Calculated properties

Calculations on tricarbonyl(trimethylenemethane)ruthenium adsorbed on a full inhibitor layer of aniline (bound by aniline → C6H6N* + H*; 1.4 per nm²) on dried amorphous SiO2, with strained, exposed Si and 1.4 free OH per nm² (1.45 nm² cell) with optB88-vdW//r2SCAN+rVV10 (remark: not checked against measurements; one patch of a glass that a learned potential made; the slab has a lower form) yield an adsorption energy for molecular (undissociated) adsorption, negative if favourable of -0.86 eV.
Calculations on butylphosphonic acid adsorbed on a-HfO₂ (6.7 OH/nm²) (1.19 nm² supercell) with optB88-vdW//r2SCAN+rVV10 (remark: not checked against measurements; one patch of a glass that a learned potential made) yield an adsorption energy for molecular (undissociated) adsorption, negative if favourable of -2.15 eV.
With r2SCAN+rVV10, we obtain for (2,4-dimethylpentadienyl)(ethylcyclopentadienyl)ruthenium adsorbed on a full inhibitor layer of butylphosphonic acid (bound by BuPO3H2 → PC4H10O3* + ½ H2; 5.7 per nm²), less one molecule per cell, on bare Ru(0001) surface (1.57 nm² supercell) (remark: not checked against measurements; the reference layer relaxed to a lower form) an adsorption energy for molecular (undissociated) adsorption, negative if favourable of -0.58 eV.
Calculations on H2 adsorbed on amorphous Si3N4 with 4.3 NH2 and 4.3 NH per nm², carrying the product of N-H* + Mo(NMe2)4 → N-Mo(NMe2)3* + HNMe2 (1.16 nm² cell) with r2SCAN+rVV10 (remark: not checked against measurements; one patch of a glass that a learned potential made; the reference surface relaxed to a lower form; the slab has a lower form) yield an adsorption energy for molecular (undissociated) adsorption, negative if favourable of -0.15 eV.
Calculations on MoCl5 adsorbed on a full inhibitor layer of pyridine (bound by pyridine → C5H4N* + ½ H2; 4.5 per nm²) on bare (100) face of TiN (1.78 nm² supercell) with rev-vdW-DF2//r2SCAN+rVV10 (remark: not checked against measurements; its electronic state is in doubt; the adsorbed precursor is ionized, so this holds only at about one per cell) yield an adsorption energy for molecular (undissociated) adsorption, negative if favourable of -1.96 eV.
With optB88-vdW//r2SCAN+rVV10, we obtain for Mo(CO)6 adsorbed on a full inhibitor layer of methanesulfonic acid (bound by MeSO3H → CH3SO3* + ½ H2; 6.1 per nm²), less one molecule per cell, on bare W(110) (1.48 nm² cell) (remark: not checked against measurements; the reference layer relaxed to a lower form) an adsorption energy for molecular (undissociated) adsorption, negative if favourable of -0.53 eV.
With HSE06-D3(BJ)//r2SCAN+rVV10, we obtain for H2 adsorbed on a full inhibitor layer of acetylacetone (enol) (bound by Hacac + OH* → C5H7O2* + H2O; 3.6 per nm²) on a-Al₂O₃ (7.2 OH/nm²) (1.11 nm² supercell) (remark: r2SCAN+rVV10 missed its lab check on layers' densities and losses; one patch of a glass that a learned potential made; the slab has a lower form) an adsorption energy for molecular (undissociated) adsorption, negative if favourable of -0.15 eV.